First-principles data

Compound; Space group; Method; Calculated lowest direct band-gap energy E_dir [eV]
monoclinic C8H18N2O4; C2/m, #12; GW (G0W0 from r2SCAN); 8.398